gaseous AlH2(NMe2), name: (dimethylamido)dihydridoaluminium by ωB97M-V without VV10//ωB97X-D3(BJ) -> dipole moment 0.98 D
Al3O3N glass, reaction Al-N + H2O → Al-OH + H-N of one molecule with one Al-N bond, at one 1.87 Å bond picked for a low transition state, with the attacked Al bonded to 3 O and 1 N, and the leaving N to 4 Al at angles of 87°, 116° and 129° to the bond by r²SCAN+rVV10 (remark: a learned potential made the glass; other bonds change too; the attacked bond doesn't fully break) -> zero-point correction to the reaction energy (from the free gas and the empty glass) 0.13 eV
isolated neutral Ne–Kr diatomic system, lowest electronic state found, relative to the separate atoms by scalar-relativistic r²SCAN (remark: this method missed its lab check on noble gases' repulsion below 80 eV) -> interaction energy (1.6 Å apart) 8.980 eV, interaction energy (1.8 Å apart) 4.496 eV, interaction energy (2 Å apart) 2.174 eV, interaction energy (2.2 Å apart) 1.018 eV, interaction energy (2.4 Å apart) 0.459 eV, interaction energy (2.6 Å apart) 0.195 eV
amorphous SiO2 surface with Si-CH3 species at an areal density of 4.1 nm⁻², surface O atom (bonded to Si, and to Ga of the adsorbate; 0.5 Å below the adsorbate-free surface's top heavy atom) beside reacted GaMe3 (split into C2H6Ga (on O) and CH3 (on Si)), coverage 0.69 per nm² by r²SCAN on r²SCAN+rVV10 geometries (remark: one small patch, and a learned potential made the glass; other products may be lower) -> Bader charge of O (ground state) -1.47 e, Bader charge of O (with the core hole, counting its charge) -0.84 e
gaseous VI3, name: vanadium triiodide by PBE0-D3(BJ)//ωB97X-D3(BJ) (remark: the singlet is spin-contaminated, so the true gap is probably about twice this) -> electronic energy of the singlet relative to the triplet 0.44 eV
electron attachment to an isolated Hf(NCO)2 molecule with dissociation into neutral Hf(NCO) and the NCO⁻ anion by CCSD(T)//ωB97X-D3(BJ) (remark: not checked against measurements) -> thermochemical threshold energy at 0 K 1.82 eV
amorphous In-Zn oxide (In:Zn = 1:3), O atom (neighbours Zn at 1.91 Å (which has 4 O), Zn at 1.98 Å (4 O), Zn at 1.99 Å (5 O), Zn at 2.05 Å (5 O); 3.42 Å from the defect) at an O vacancy (charge +1; the missing O was bonded to 1 In and 3 Zn; nearest metals Zn at 1.9 Å, Zn at 1.9 Å, Zn at 2.5 Å, In at 2.6 Å and In at 3.3 Å) by HSE06 on r²SCAN geometries (remark: a learned potential made the glass; it may ionize in a larger cell; this form is never the stable one in HSE06) -> net s spin on the atom (in its PAW sphere) 0.004 electrons, net p spin on the atom (in its PAW sphere) 0.028 electrons
amorphous Al2O3 with 7.2 OH per nm², surface O atom (bonded to H and 2 Al; donating an H bond to O; 3.4 Å below the adsorbate-free surface's top heavy atom) beside reacted HF (split into F (on Al) and H (on O)), coverage 0.90 per nm² by r²SCAN+rVV10 (remark: one small patch, and a learned potential made the glass; the surface is metastable, as it has a lower form; other products may be lower) -> bond length O-H 1.00 Å, bond length O-Al 1.78 Å, hydrogen-bond length from H to its acceptor (donated to O) 1.57 Å